Simulation summary

Crystal & Space group & Case & Functional & Result \\
\hline
Rb2AgO2 & C2/m & no spin & r²SCAN & volume per atom 20.8 Å^3/atom \\
KZnP & #194 & - & r²SCAN & r2SCAN high-frequency relative permittivity 6.84 \\
BiSiTe$_{3}$ & #148 & - & r2SCAN+D4 & volume per atom 34.0 Å^3/atom \\
Sr$_{2}$CrMoO$_{6}$ & #225 & transition: Curie & PBE linear response & Weiss constant θ from linear-response J$_{ij}$ 595 K; magnon bandwidth from linear-response theory 194 meV \\
AgBiOS & P4/nmm & - & HSE06 & calculated minimum direct band gap 1.70 eV \\
LaFeTeO$_{6}$ & #149 & - & r2SCAN+U & ΔH$_{f}$ -2.20 eV per atom \\
ScHCl$_{2}$ & #194 & - & r²SCAN & volume per atom 17.6 Å^3/atom \\
CaPt$_{4}$Bi & #216 & - & r²SCAN & density ρ 15.16 g/cm^3; decomposition energy (negative if stable) 82 meV atom⁻¹; energy of cohesion 5.07 eV per atom; total density of states (TDOS) at E$_{F}$ 0.79 per eV per atom \\
Cs$_{4}$EuSi$_{2}$Te$_{6}$ & #5 & - & PBE & volume per atom 44.0 Å^3/atom \\
FeNbV2O8 & P2 & - & r2SCAN+U & maximum local magnetic moment 3.94 μ_B; net magnetization 0.28 T; energy of the lowest non-ferromagnetic order relative to the ferromagnetic state -15 meV per magnetic atom \\
KZn2As2 & P-3m1 & - & r²SCAN & ΔH$_{f}$ -0.41 eV per atom \\
ZnNi(CN)$_{2}$ & #156 & - & r²SCAN & density ρ 4.23 g/cm^3; decomposition energy (negative if stable) 415 meV atom⁻¹; energy of cohesion 4.86 eV per atom; total density of states (TDOS) at E$_{F}$ 0.17 per eV per atom \\
LiMnTe$_{2}$ & #58 & - & r²SCAN & theoretical maximum BH product from self-consistent r2SCAN calculations 46 kJ/m³; μ_0M (r2SCAN) 0.48 T \\
Rb3CuSnO5 & P21/m & - & a learned potential, which relaxed it where DFT didn't & volume of the structure optimised with an ML potential alone 18.81 Å^3/atom; formation energy of the structure optimised solely with a machine-learnt potential -1.536 eV per atom; energy above hull after MLIP-only relaxation 23 meV atom⁻¹ \\
Ag$_{2}$TeSe$_{2}$S & #36 & - & HSEsol & ΔH$_{f}$ -0.09 eV per atom \\
BPO$_{4}$ & #20 & - & DD-r2SCANH & E$_{g}$^dir − E$_{g}$ (DD-r2SCANH) 0.00 eV \\